r2SCAN+rVV10 gives a surface Si atom (bonded to 3 Si, and to N of the adsorbate; 0.4 Å below the adsorbate-free surface's top heavy atom) beside intact adsorbed HNEtMe on bare Si(100), with buckled dimers (p(2×2)) (coverage 0.85 per nm²) a min. Si-Si bond distance of 2.36 angstrom, a maximum Si–Si bond length of 2.41 angstrom and a distance from surface Si to the bonded N atom of the adsorbate of 1.94 angstrom.